α-quartz SiO2 [P3221], Cu on Si's site, charge -1, spin 1, about C2 symmetry, nucleus: O with 1 Si at 1.59 Å and 1 Cu at 1.82 Å, 1.82 Å from the atom with the most spin, mean of 2 alike | PBEsol on HSE06 geometries | isotropic ¹⁷O hyperfine coupling a -26.6 MHz | axial ¹⁷O hyperfine coupling b (A∥ = a + 2b) -16.5 MHz | quadrupole coupling eQVzz/h of ¹⁷O -5.49 MHz | net spin on the atom (in its Voronoi cell) 0.264 electrons
amorphous Si3N4 slab bearing 4.3 NH2 and 4.3 NH per square nanometer of surface, etch step (*N)3Si(NH2) + HF(g) → (*N)2SiF(NH2) + *NH (HF breaking the Si-N back bond, with a neighbouring group of the surface as the proton's relay), scission of the 1.79 Å bond at the Si with starting Si-N bonds of 1.73, 1.73, 1.79 and 1.79 Å, in-plane cell area 1.16 nm² | HSE06-D3(BJ)//r2SCAN+rVV10 (remark: not checked against measurements; one patch of a glass that a learned potential made; one site of one small amorphous model; the surface is metastable, as it has a lower form) | adsorption energy before reaction (negative if bound) -0.94 eV | reaction energy (from the separated reactants to the product, at the best site found) -2.07 eV
Cu2O(100) with 5.6×10¹⁴ cm⁻² bridging OH (copper native oxide model), reaction O-H* + RuO4 → O* and (RuO4·H)*, A = 1.43 nm² per cell | optB88-vdW//r2SCAN+rVV10 (remark: not checked against measurements; its electronic state is in doubt) | reaction energy (from the separated reactants to the adsorbed products) -1.01 eV
Al2O3(0001) (α phase, clean surface), Cl atom (bonded to Al of the surface) of reacted Si2Cl6 (split into Cl5Si2 (on Al and O) and Cl (on Al)), coverage = 0.73/nm2 | PBEsol ΔSCF on r2SCAN+rVV10 geometries (remark: its lab check passed, but had no case like this; other products may be lower) | core-level Cl 2p3/2 binding energy (from the vacuum level of the adsorbate-free surface, calibrated to one measured line) 203.68 eV